* ScHfCu (space group I4mm): r²SCAN ΔEf -0.08 eV/atom
* VRuRh6Ir (space group Cmmm): r²SCAN ΔEf -0.21 eV/atom
* aluminum vanadate (AlVO4) (space group P3121): r²SCAN+U ΔEf -2.76 eV/atom
* CaLa3Rh8 (space group R3m): r²SCAN ΔEf -0.67 eV/atom
* TiTaOs4AlSi (space group P4/mmm): HSE ΔEf -0.79 eV/atom
* Cs2NdReN4 (space group Pmn21): r²SCAN ΔEf -0.78 eV/atom
* TaO(AsO4) (space group C2): r²SCAN ΔEf -2.20 eV/atom
* Cs5SnAs2P (space group P21/c): r²SCAN+rVV10 ΔEf -0.57 eV/atom